Crystal & Symmetry & Case & Functional & Remark & Result \\
\hline
orthorhombic FeO$_3$Sr$_2$ & Immm, no. 71 & neutral iron vacancy defect (Vac$_{Fe}$), 30-site supercell & r²SCAN & - & total magnetic moment per cell 14 Bohr magnetons; highest spin moment of any atom 3.355 Bohr magnetons \\
In$_2$MgSr$_3$ & - & (110) thin film, film thickness ~9 Å & HSE & - & work function φ 3.1 eV \\
tetragonal CoIn$_6$ & P4/mmm, no. 123 & lead incorporated on the indium sublattice (Pb$_{In}$) (site 2 of 3), 1 of 24 replaced & GGA-PBEsol & - & DOS near E$_F$ (about ±0.4 eV) 0.622 states/eV per atom \\
orthorhombic Rh$_2$SnY$_5$ & Fmmm, no. 69 & neutral tin vacancy defect (Vac$_{Sn}$), 32-atom supercell, referenced to the pure elements & PET-OMAD-S (machine-learned potential) & - & ΔE$_f$ 2.8 eV \\
rhombohedral S$_8$SnZr$_4$ & R$\bar{3}$m, no. 166 & - & HSE & - & DOS near E$_F$ (about ±0.4 eV) 0.316 states/eV per atom \\
monoclinic Al$_2$BaNb$_2$O$_{10}$Sr & C2, no. 5 & - & GGA-PBEsol & - & V/N 14 Å³/atom \\
Cu5AuAg2In6Sn2 & Fmm2 & - & PET-MAD-S 1.6 (machine-learned potential) & - & shear sound speed (polycrystalline) 1.443 km/s; elastic Debye temperature θ$_D$ 181.7 K \\
orthorhombic CaLiSb & Pnma, no. 62 & cadmium incorporated on the lithium sublattice (Cd$_{Li}$), 1 of 8 replaced & GGA-PBEsol & doubtful & total magnetic moment per cell 0.323 Bohr magnetons; highest spin moment of any atom 0.022 Bohr magnetons \\